r2SCAN meta-GGA gives CoNiIr [C2/m] a smallest cobalt–cobalt separation d_min of 2.54 Å, a Co–Ir nearest-neighbor distance of 2.56 Å and a Co–Ni nearest-neighbor distance of 2.57 Å.
r2SCAN meta-GGA predicts that Ti4CSb2N [P-3m1, trigonal] (remark: metallic, and in good metals electrons carry most of the heat) has an electronic heat conductivity λ_e at 300 K by the Wiedemann–Franz–Lorenz law of 31 W m-1 K-1, a K/G of 2.44, a longitudinal sound velocity of 6.03 km/s, a transverse acoustic velocity of 3.10 km/s, an average speed of sound of 3.48 km/s, a T_D of 422 K and a minimal lattice thermal conductivity (k_min) of 1.1 W m-1 K-1.
r2SCAN+rVV10 shifted to the HSE06 gap gives C9H6CoN6O2 [C2/m, monoclinic] a refractive index in the long-wavelength limit of 1.83, a high-frequency relative permittivity of 3.36, a real part of the complex refractive index at 589 nm of 1.89, a long-wavelength birefringence of 0.200, a birefringence value (Δn) at λ = 589 nm of 0.231 and an Abbe's number of 19.
r2SCAN meta-GGA gives Au2Zn [Immm, orthorhombic] a density of states at the Fermi level with spin-orbit coupling of 0.25 per eV per atom.